Cd₂TlPd₆Pt₃ (C2/m) by DFT-r2SCAN → average bond length from Cd to its 12 closest atoms 2.838 angstrom, average bond length from Tl to its 12 closest atoms 2.846 angstrom